formula; symmetry; method; calculated direct gap Eg^dir [eV]; calculated Eg (with SOC) [eV]
MoTeSe; P63mc; HSE06; 1.66; 1.07